Calculated properties

Formula & Symmetry & Case & Theory & Remark & Result \\
\hline
pristine surface of amorphous Al2O3 & - & Ga atom (in C2H6Ga; bonded to 2 C, and to 2 O of the surface) of reacted GaMe3 (split into C2H6Ga (on O) and CH3 (on Al)), at a coverage of 0.90/nm² & HSE06 ΔSCF on r2SCAN+rVV10 geometries & its lab check passed, but had no case like this; one small patch, and a learned potential made the glass; its calibration, in a metal, may not carry over; other products may be lower & Ga 2p3/2 core-level binding energy (CLBE, from the surface's pre-adsorption vacuum level, aligned to one measured peak) 1122.94 eV \\
monoclinic ZrO2 & P21/c & Ag on Zr's site, charge -2, spin 1/2, about C1 symmetry, nucleus: O with 2 Zr at 1.97 to 2.09 Å and 1 Ag at 2.08 Å, 2.08 Å from the atom with the most spin & PBEsol on HSE06 geometries & - & ¹⁷O Fermi contact term -45.9 MHz; ¹⁷O dipolar hyperfine coupling T (A∥ = a_iso + 2T) -16.9 MHz; ¹⁷O nuclear quadrupole coupling e²Qq/h -3.23 MHz; Voronoi spin population of the atom 0.108 electrons \\
pre-reactive complex for gas-phase ligand exchange between WH(O)Cl3 and AlH3 to form WH2(O)Cl2 and AlH2Cl & - & 2S+1 = 1 & ωB97X-D3(BJ) & - & S_rel (298 K, 1 bar, separated reactants as zero) -155.9 J/(mol K); length of the additional W-Al bond between the two reactants 2.78 Å; order of the additional tungsten-aluminum bond between the two reacting species from Mayer analysis 0.27; length of the additional O-Al bond between the two reactants 1.83 Å; order of the additional oxygen-aluminum bond between the two reacting species from Mayer analysis 0.69; q_Hirshfeld (first reactant fragment) -0.10 e \\
h-boron nitride & P63/mmc, #194 & C-vacancy pair (CN–VN), at the measured lattice, charge +1, spin 1/2, about Cs symmetry, nucleus: N with 3 B at 1.44 to 1.45 Å, 2.58 Å from the atom with the most spin & r2SCAN on HSE06 geometries & - & ¹⁴N quadrupole coupling constant e²qQ/h -0.26 MHz; Voronoi spin population of the atom 0.029 electrons \\
adsorbate-free Mo(110) & - & band of the Al-C stretch of CH3 bonded to Al and Mo (mixed with the Mo-C stretch of CH3 bonded to Al and Mo; one mode per cell) at the reacting site after the step AlHMe2 → AlMe2* + H*, 1.1 nm² surface cell & PBEsol & the product may have lower forms & average bond length for the stretching mode 2.098 Å \\
indium gallium oxide (amorphous, 1 In per 5 Ga) & - & Ga atom (bonded to 5 O; 3.76 Å from the defect) at an O vacancy with one H 2.9 Å away (charge -1; as H on metal; the missing O was bonded to 4 Ga; the metals nearest to the vacant site are Ga at 1.4 Å, Ga at 1.5 Å, Ga at 2.4 Å, Ga at 3.5 Å and Ga at 3.8 Å) & HSE06 on r2SCAN geometries & such values missed their lab check; a learned potential made the glass; metals trap two of the electrons, and in HSE06 such forms are almost never as stable as charge +1 & ⁷¹Ga quadrupolar coupling constant C_Q -26.3 MHz \\
N2 adsorbate on the Ir(111) slab with a pre-existing adlayer of 1.9 Cp rings/nm² & - & supercell area of 1.61 nm² & rev-vdW-DF2 & the layer has a lower arrangement that the search missed & total net Bader charge summed over the adsorbate atoms -0.29 e; work function change upon adsorption, ΔΦ 0.14 eV; maximum harmonic vibrational wavenumber of the adsorbate 2076 1/cm \\
diamond cubic Si & Fd-3m & As on Si's site next to interstitial Ni, net spin 0 μB at charge +1 and 1 μB at charge 0 & DD-r2SCAN & the pair isn't bound at some charges; depends on the cell's size; such barriers missed their lab check, and real ones can be far lower & Eb (Marcus), electron capture, q = +1 0.13 eV \\
In-Ga-Zn oxide (amorphous, 1:2:1 metal atomic ratio) & - & Ga atom (bonded to 4 O; to 5 O without the defect; 2.52 Å from the defect) at an O vacancy (charge +2; the missing O was bonded to 2 In, 1 Ga and 1 Zn; nearest metals In at 2.3 Å, In at 2.5 Å, Ga at 2.5 Å, Zn at 2.5 Å and In at 3.3 Å) & HSE06 on r2SCAN geometries & such values missed their lab check; a learned potential made the glass & ⁷¹Ga quadrupolar coupling constant C_Q 14.2 MHz \\
XeF2 adsorbate on a bare β-Si3N4(0001) slab & - & coverage 0.67 per nm², reacted: split into Xe (on Si) and 2 × F (on Si), 2 Xe-F bonds opened & r2SCAN+rVV10 & the surface is metastable, as it has a lower form & change in nonlocal dispersion energy on adsorption -0.25 eV \\
clean RuAl(110) surface & - & ordered monolayer of the sulfonic acid C10H5F17O3S (R-SO3H → RSO3* + ½ H2, R = 1H,1H,2H,2H-perfluorodecyl), packing density 3.19 molecules/nm², 2 per supercell & BEEF-vdW on rev-vdW-DF2 geometries & not checked against measurements; r2SCAN+rVV10's magnetism here may be an artefact & reaction energy per molecule relative to the uncoated surface and gas-phase molecules (negative = favorable) -2.28 eV; bare-surface work function Φ0 4.91 eV \\
HfO2 (hafnium(IV) oxide) & Pca21, #29 & Zr-O pair (Zr_Hf–O_i), charge +1, spin 1/2, about C1 symmetry, nucleus: Hf with 7 O at 2.03 to 2.25 Å, 4.56 Å from the atom with the most spin & PBEsol on HSE06 geometries & this charge is never the stable one; the electron may be partly the host's own; the isotropic part lacks core polarization & A_iso(¹⁷⁷Hf) 7.69 MHz; ¹⁷⁷Hf anisotropic hyperfine parameter b (A∥ = a + 2b) 1.34 MHz \\
gaseous BH3(PH3) & - & name: trihydrido(phosphine)boron & G0W0@ωB97X-D3(BJ)//ωB97X-D3(BJ) & - & electron binding energy of occupied level 1, numbered downward from the highest with degenerate levels taken together 11.4 eV; electron binding energy of occupied level 2, numbered downward from the highest with degenerate levels taken together 11.6 eV; electron binding energy of occupied level 3, numbered downward from the highest with degenerate levels taken together 15.4 eV; electron binding energy of occupied level 4, numbered downward from the highest with degenerate levels taken together 17.1 eV \\
gas-phase dissociative electron attachment e⁻ + PMe2(tBu) → PMe2⁻ + tBu & - & - & B2GP-PLYP-D3(BJ)//ωB97X-D3(BJ) & not checked against measurements & thermodynamic energy threshold E_thr at 0 K 2.23 eV \\
the reaction Ni(iPr-amd)2* → Ni(iPr-amd)* + iPr-amd* on Ni/Si-terminated NiSi(010) (axes b < a < c) & - & iPr-amd: N,N'-diisopropylacetamidinate & optB88-vdW//rev-vdW-DF2 & the same calculation in rev-vdW-DF2 missed its lab check & Ea,app (from the gas-phase reactant) -3.52 eV \\
AlN(10-10) surface with each top-layer Al capped by one NH2 and each top-layer N by one H & - & band of the symmetric N-H stretch of weakly hydrogen-bonded NH2 bonded to Al (2 modes per cell) at the reacting site after the step N-H* + N-Hf(NH2)3* → (N)2Hf(NH2)2* + NH3 (earlier: HfCl4 binds at N-H and loses Cl as HCl, then NH3 replaces the grafted group's Cl with NH2, releasing HCl (three times)), 0.9 nm² surface cell & PBEsol & not checked against measurements; the product may have lower forms & IR band intensity per simulation cell (electric field along the surface normal) 0.0 km/mol \\
Nb (columbium) & Im-3m, #229 & unsupported 0.7-nm-thick nanosheet with (110) faces, made, 3 layers of atoms, upper face decorated with ordered oxygen adatoms at an areal density of 6.4 nm⁻² & RPBE on rescaled r2SCAN geometries & not checked against measurements & adsorption energy per O atom relative to ½ O2 (negative = bound, no ZPE) -4.19 eV \\
CuAu-ordered GaAlAs2 & P-4m2 & Ni on Al's site, an ordered alloy & r2SCAN with HSE06 band edges & less sure for a partly filled d or f shell; a charge may not be stable; this method missed its lab check & (2−/−) level relative to the valence band maximum 1.58 eV; (2−/−) level's depth below the conduction band minimum 0.26 eV \\
RhSi (rhodium monosilicide) & Pnma, #62 & W dissolved, rich limits from the elemental reference phases or the onset of spontaneous vacancy formation, neglecting secondary compound phases & optB86b-vdW on r2SCAN geometries & the same calculation in r2SCAN missed its lab check; this route is in doubt & activation energy for Rh-vacancy-mediated diffusion at equilibrium under Rh-rich conditions, referenced to the most stable site 5.62 eV; activation energy for Rh-vacancy-mediated diffusion at equilibrium under Si-rich conditions, referenced to the most stable site 3.58 eV \\
reaction H2* → 2 H* on Ru(10-15) precovered with 1.2 cymene per nm² & - & 1.69 nm² cell, cymene: p-cymene & harmonic transition-state theory on optB88-vdW//rev-vdW-DF2 & the same calculation in rev-vdW-DF2 missed its lab check on clean surfaces' barriers; an adsorbed state may be short-lived; it may split as it lands & 200 °C forward rate constant, log10(k/s⁻¹) 13.0; 300 °C forward rate constant, log10(k/s⁻¹) 13.1; 400 °C forward rate constant, log10(k/s⁻¹) 13.1 \\
heterobilayer with ZrSe2 on top of polar CuBiP2Se6 & - & ZrSe2 on the polar layer's Cu-free face, √3×√3 on 1×1 cells twisted by 30°, polar layer strained to fit with its dipole pointing away from the interface & HSE06-D3(BJ) on r2SCAN+rVV10 geometries & not checked against measurements & step in the planar-averaged electrostatic potential, upper vacuum minus lower -0.352 V \\
silylated α-cristobalite SiO2(101) (OSiMe3 coverage 2.4 nm⁻², OH coverage 2.4 nm⁻²) & - & band of the rock of CH3 bonded to Si (the highest in wavenumber of 3 such; 3 modes per cell) at the reacting site after the step O-H* + SiMe3(NMe2) → O-SiMe3* + HNMe2, 1.6 nm² surface cell & r2SCAN+rVV10 & one of several forms of this termination; the product may have lower forms & participation of the named motion in the band 74 % \\
Ag (metallic silver) & Fm-3m, #225 & substitutional Ti on the Ag site at the maximum of the generalized stacking fault energy (GSFE) curve for 1/6[11-2] slip on the (111) plane & r²SCAN & - & m_Ti at the fault-plane nearest site 1.39 μB; magnetic moment of the titanium atom at a site remote from the fault plane 1.38 μB \\
HfSiO4 (hafnium(IV) silicate) & I41/amd, #141 & Pd at an interstitial site (Pd_i) & HSE06 & a lower state may be missing; this method missed its lab check on levels & emission FWHM at room temperature for electron capture in charge state +1 0.75 eV \\